DFT results

monoclinic SnI2Cl2 (#15) | the RPA on a reaction (on r2SCAN's orbitals) | RPA reaction energy for release of solid iodine: 0.21 eV per I atom